When Li$_{i}$ in quartz (silica) in P3$_{2}$21 (charge 0, spin 1/2, about C1 symmetry, nucleus: O with 2 Si at 1.62 to 1.71 Å, 1.71 Å from the atom with the most spin) is calculated with HSE06 (remark: this charge is never the stable one; its structure isn't quite that of the measured centre), the ¹⁷O A-tensor eigenvalue of smallest magnitude is -90.5 MHz, the ¹⁷O principal hyperfine coupling constant (middle by magnitude) is -92.9 MHz, the largest-magnitude principal value of the ¹⁷O hyperfine tensor is -160 MHz and the core contribution to the ¹⁷O Fermi contact term is 16.6 MHz.
When Cu$_{Hf}$ in m-hafnium oxide (charge -2, spin 1/2, about C1 symmetry, nucleus: O with 1 Cu at 1.91 Å and 2 Hf at 1.99 to 2.09 Å, 1.91 Å from the atom with the most spin) is calculated with HSE06, the ¹⁷O A-tensor eigenvalue of smallest magnitude is -32.8 MHz, the ¹⁷O principal hyperfine coupling constant (middle by magnitude) is -32.9 MHz, the largest-magnitude principal value of the ¹⁷O hyperfine tensor is -63.8 MHz and the core contribution to the ¹⁷O Fermi contact term is 7.56 MHz.
When interstitial N in InGaZnO4 in P2/m (Ga and Zn ordered in rows, charge +1, spin 1, about Cs symmetry, nucleus: O with 1 Ga at 1.93 Å and 3 In at 2.19 to 2.23 Å, 2.66 Å from the atom with the most spin) is calculated with HSE06 (remark: this charge is never the stable one), the ¹⁷O A-tensor eigenvalue of smallest magnitude is -2.57 MHz, the ¹⁷O principal hyperfine coupling constant (middle by magnitude) is -6.11 MHz, the largest-magnitude principal value of the ¹⁷O hyperfine tensor is -9.08 MHz and the core contribution to the ¹⁷O Fermi contact term is 2.54 MHz.
When As$_{O}$ in alpha-alumina (charge 0, spin 1/2, about C2 symmetry, nucleus: O with 4 Al at 1.80 to 2.17 Å, 2.82 Å from the atom with the most spin, mean of 2 alike) is calculated with HSE06, the ¹⁷O A-tensor eigenvalue of smallest magnitude is -6.15 MHz, the ¹⁷O principal hyperfine coupling constant (middle by magnitude) is -6.39 MHz, the largest-magnitude principal value of the ¹⁷O hyperfine tensor is -12.6 MHz and the core contribution to the ¹⁷O Fermi contact term is 1.24 MHz.